First-principles data

PBE0-D3(BJ)//ωB97X-D3(BJ) run on reaction Rh(OAc)3(g) + e⁻ → Rh(OAc)2(g) + OAc⁻(g) (remark: not checked against measurements) finished: thermochemical threshold energy at 0 K = -0.16 eV
B2GP-PLYP-D3(BJ)//ωB97X-D3(BJ) run on gas-phase EI fragmentation pathway CFClI2 + e⁻ → CFClI + I⁺ + 2e⁻ (remark: this method's mean absolute error is over its lab check's limit) finished: thermochemical threshold energy at 0 K = 12.08 eV
PBE0-D3(BJ)//ωB97X-D3(BJ) run on gas-phase dissociative ionization e⁻ + GeMe2(CF3) → GeMe2 + CF3⁺ + 2 e⁻ (remark: not checked against measurements; a structure keeps a stray imaginary mode) finished: thermochemical threshold energy at 0 K = 11.18 eV
ωB97M-V//ωB97X-D3(BJ) run on the gas-phase dissociative ionization e⁻ + InHF → InH⁺ + F + 2 e⁻ (remark: not checked against measurements) finished: thermochemical threshold energy at 0 K = 11.61 eV
B2GP-PLYP-D3(BJ)//ωB97X-D3(BJ) run on the gas-phase dissociative electron attachment e⁻ + Ge(CH2Ph)Cl3 → GeCl3 + CH2Ph⁻ (remark: not checked against measurements) finished: thermochemical threshold energy at 0 K = 2.08 eV
r2SCAN-D4//ωB97X-D3(BJ) run on gas-phase dissociative electron attachment e⁻ + c-C5H10 → C5H9⁻ (SMILES [CH]1CCCC1) + H, parent molecule: cyclopentane (remark: not checked against measurements) finished: thermochemical threshold energy at 0 K = 4.12 eV
r2SCAN-D4//ωB97X-D3(BJ) run on gas-phase dissociative electron attachment e⁻ + GaMe2(NiPr2) → GaMe2 + NiPr2⁻ (remark: not checked against measurements) finished: thermochemical threshold energy at 0 K = 2.43 eV
ωB97M-V//ωB97X-D3(BJ) run on gas-phase dissociative ionization e⁻ + BMe2(OtBu) → BMe(OtBu)⁺ + CH3 + 2 e⁻ (remark: not checked against measurements) finished: thermochemical threshold energy at 0 K = 9.43 eV
CCSD(T)//ωB97X-D3(BJ) run on gas-phase dissociative ionization e⁻ + BMe(OMe)2 → BMe(OMe)⁺ + OCH3 + 2 e⁻ (remark: not checked against measurements) finished: thermochemical threshold energy at 0 K = 11.52 eV
PBE0-D3(BJ)//ωB97X-D3(BJ) run on gas-phase ion-pair formation e⁻ + SiCl2(OiPr) → SiCl(OiPr)⁺ + Cl⁻ + e⁻ (remark: not checked against measurements) finished: thermochemical threshold energy at 0 K = 8.06 eV
r2SCAN-D4//ωB97X-D3(BJ) run on the gas-phase dissociative electron attachment e⁻ + SbH2(NCO) → SbH2⁻ + NCO (remark: not checked against measurements) finished: thermochemical threshold energy at 0 K = 1.77 eV
r2SCAN-D4//ωB97X-D3(BJ) run on the gas-phase dissociative ionization e⁻ + MoCpF → MoCp + F⁺ + 2 e⁻ (remark: not checked against measurements) finished: thermochemical threshold energy at 0 K = 24.00 eV